Simulation summary

Within GGA-PBE, Si replacing As (site 2 of 5) in Al2Ga4As5Sb (P3m1, #156) (1/15 substitution) is found to have a calculated electronic gap between occupied and empty levels of 0.000 eV.
Within HSE06@PBE, the (111) facet of vacancy-ordered double perovskite SnRb2Br6 (thickness t = 18.4 Å) is found to have a calculated min. direct gap of 2.466 eV.
Within GGA-PBEsol, ScYCaTe2Se2 (P2/m, #10) is found to have a calculated energy band gap of 0.5 eV.
A neutral Se antisite on the Te site in ordered CdSe0.5Te0.5 (P3m1, #156) (36-atom supercell, elemental reference states) was studied in LDA (remark: doubtful: it includes the strain energy of another functional's geometry), where its defect formation enthalpy ΔH_f equals -0.3 eV.
A neutral C antisite on the Al site in antiperovskite AlSc3C (40-atom supercell, elemental reference states) was studied in vdW-DF-C09 (remark: doubtful: it includes the strain energy of another functional's geometry), where its defect formation enthalpy ΔH_f equals 3.4 eV.
The (110) facet of B3 AlSb (thickness t = 10.9 Å) was studied in r²SCAN (remark: doubtful: it includes the strain energy of another functional's geometry), where its γ_surf equals 0.7 J m⁻².
Within PBE+D3(BJ), Bi4Sb4Te5Se7 (P2/m, #10) is found to have a volume of 29 Å³/atom.
Within GGA-PBE, Hf2SrBaO6 (I-42m, #121) (remark: doubtful) is found to have a m_h* (harmonic average over directions) of 2.198 m_0.
Se replacing S (next to 2 Sc and 2 Zr) in ZrSc2As2S2 (Pmmm, #47) (1/8 substitution) was studied in LDA (remark: doubtful: it includes the strain energy of another functional's geometry), where its substitutional energy equals 0.5 eV.
Within GGA-PBE, the (010) facet of Pt2Mo (Immm, #71) (thickness t = 3.9 Å) is found to have an average DOS within approximately ±0.2 eV of the Fermi level of 1.343 states/eV per atom.
Within GGA-PBE, Ge2SnN4 (Pm, #6) is found to have a calculated energy band gap of 0.9 eV.
Within GGA-PBE, the (010) facet of NiPdGe2 (Pmn2_1, #31) (thickness t = 16.7 Å) is found to have an average DOS within approximately ±0.2 eV of the Fermi level of 0.443 states/eV per atom.
As substituting for S in WMoS2Se2 (P-6m2) (1 in 8) was studied in PBE+D3(BJ), where its a equals 3.229 angstrom, its c equals 12.29 angstrom, its average nearest-neighbor distance at the 3-coordinate dopant site equals 2.543 angstrom and its volumetric strain based on volume per atom equals -0.170 %.
Within r²SCAN, AlTaTiC (P-3m1, #164) is found to have an average DOS within approximately ±0.4 eV of the Fermi level of 0.305 states/eV per atom.
Within GGA-PBEsol, the (010) facet of TiSi (Cmmm, #65) (thickness t = 12.6 Å) (remark: doubtful: it includes the strain energy of another functional's geometry) is found to have a γ_surf of 1.5 J m⁻².
The (11-20) facet of In3PAs2 (P3m1, #156) (thickness t = 8.5 Å) was studied in HSE, where its conduction band minimum below the vacuum level equals 3.7 eV.